HSE06 hybrid DFT gives a neutral Ta interstitial in Ag3TaSe2Te2 (Cmm2) (32-atom cell) a calculated E_gap (HOMO-LUMO) of 0.465 eV, a total magnetic moment per cell of 3 μ_B and a maximum atom-resolved spin moment of 1.105 μ_B.

DFT (PBEsol) predicts that Fe substituting for Pb in β-PbO2 (P42/mnm) (1 in 8) (remark: doubtful: the moment doesn't fit the electron count, so bands are partly filled on this k-mesh) has a calculated E_gap (HOMO-LUMO) of 0.000 eV.